Crystal  Symmetry  Case  Method  Remark  Result
B32 NaTl  -  -  PBE+D3(BJ)  -  density of electronic states g(E) within roughly 0.4 eV on either side of the Fermi level 0.349 states/eV per atom
Ti2TaVSi4  Pmm2  -  RPBE  -  density of electronic states g(E) within roughly 0.4 eV on either side of the Fermi level 0.574 states/eV per atom
monoclinic ordered Sn0.1Ge0.9  Cm  O_i⁰, 30-atom host supercell  r2SCAN  -  density of electronic states g(E) within roughly 0.4 eV on either side of the Fermi level 0.036 states/eV per atom
monoclinic IrNi3Ge2Si2  Pm  As_Si (6-fold site), 12.5% As substitution  PBEsol  -  density of electronic states g(E) within roughly 0.4 eV on either side of the Fermi level 0.311 states/eV per atom
HfZrVN3  P3m1  -  LAK  doubtful  density of electronic states g(E) within roughly 0.4 eV on either side of the Fermi level 0.528 states/eV per atom
IrPt  R-3m  neutral Ir vacancy, 32-atom cell  PBEsol  -  density of electronic states g(E) within roughly 0.4 eV on either side of the Fermi level 1.306 states/eV per atom
orthorhombic Zr3Ru2WSi3  Amm2  -  LDA  -  density of electronic states g(E) within roughly 0.4 eV on either side of the Fermi level 0.400 states/eV per atom
CaMn2Si4O12  C2  -  PBEsol  -  density of electronic states g(E) within roughly 0.4 eV on either side of the Fermi level 0.069 states/eV per atom; degree of spin polarisation around EF 99.95 %; largest atomic spin magnetic moment 3.163 μB
cubic Ga4As3N  P-43m  -  r2SCAN  doubtful  density of electronic states g(E) within roughly 0.4 eV on either side of the Fermi level 0.066 states/eV per atom
ZrSeTe  P3m1  neutral Se-on-Zr antisite, 27-atom cell  revTPSS  -  density of electronic states g(E) within roughly 0.4 eV on either side of the Fermi level 0.222 states/eV per atom
polydymite (Ni3S4)  -  -  PBE  -  density of electronic states g(E) within roughly 0.4 eV on either side of the Fermi level 0.574 states/eV per atom
trigonal ordered Sn0.5Ge0.25Si0.25  P3m1  Bi_Sn (next to 4 Ge), 1/16 substitution  PBE+D3  -  density of electronic states g(E) within roughly 0.4 eV on either side of the Fermi level 0.188 states/eV per atom
cubic Al3Ag  Pm-3m  -  PBEsol  -  density of electronic states g(E) within roughly 0.4 eV on either side of the Fermi level 0.398 states/eV per atom
rhombohedral MgBe4Au3  R3  V_Au⁰, 32-atom host supercell  PBE  -  density of electronic states g(E) within roughly 0.4 eV on either side of the Fermi level 0.227 states/eV per atom
trigonal Ge4SiC  P3m1  Ga_Ge (site 4 of 4), 1/16 substitution  GFN1-xTB (tight binding)  -  density of electronic states g(E) within roughly 0.4 eV on either side of the Fermi level 0.190 states/eV per atom
C54 TiSi2  Fddd  Ga_Si, 4.17% Ga substitution  PBEsol  -  density of electronic states g(E) within roughly 0.4 eV on either side of the Fermi level 0.383 states/eV per atom